Computed values

| Compound | Space group | Method | Result |
|---|---|---|---|
| orthorhombic VTaB3 | Cmcm | r2SCAN meta-GGA | bulk modulus 304 GPa |
| Ti5Re24 | I-43m | r2SCAN meta-GGA | formation energy -0.3 eV per atom |